Computed values

HSE06 ΔSCF on r2SCAN+rVV10 geometries run on am-SiO2 with a surface OH concentration of 4.1 per nm², F atom (bonded to Ta; F-Ta 1.87 Å; one of 4 alike) of intact adsorbed TaF5, adsorbed at a surface density of 0.69 × 10¹⁴ per cm² (remark: its lab check passed, but had no case like this; one small patch, and a learned potential made the glass; the surface is metastable, as it has a lower form) finished: F 1s XPS binding energy referred to the vacuum level of the surface before adsorption and calibrated to a single measured peak = 691.49 eV
HSE06 ΔSCF on r2SCAN+rVV10 geometries run on hydroxylated alpha-phase Al2O3 (0001) with 15.3 × 10¹⁴ bridging OH groups per cm², F atom (bonded to Ga; accepting an H bond from O; one of 3 alike) of intact adsorbed GaF3, adsorbed at a surface density of 0.73 × 10¹⁴ per cm² (remark: its lab check passed, but had no case like this) finished: F 1s XPS binding energy referred to the vacuum level of the surface before adsorption and calibrated to a single measured peak = 689.58 eV
PBEsol ΔSCF on r2SCAN+rVV10 geometries run on fluorinated monoclinic HfO2(-111) surface (18.3 F/nm²), surface F atom (bonded to Hf; level with the surface's top heavy atom; one of 3 alike) (remark: its lab check passed, but had no case like this; the surface is metastable, as it has a lower form) finished: F 1s XPS binding energy on the vacuum scale with single-line experimental calibration = 690.91 eV
RPBE ΔSCF on r2SCAN+rVV10 geometries run on Mo(110), with half a layer of O in threefold hollows (2×1), F atom (in C5HF6O2; bonded to C; one of 6 alike) of reacted hexafluoroacetylacetone (enol) (split into C5HF6O2 (on Mo) and H (on O)), coverage 0.89 per nm² (remark: its lab check passed, but had no case like this; other products may be lower) finished: Fermi-referenced F 1s XPS binding energy calibrated to a single measured peak = 686.89 eV